formula; space group; method; remark; highest phonon wavenumber at q = 0 (without LO–TO splitting) [cm^-1]
RbOsF6; R-3; r²SCAN; without LO-TO splitting; 677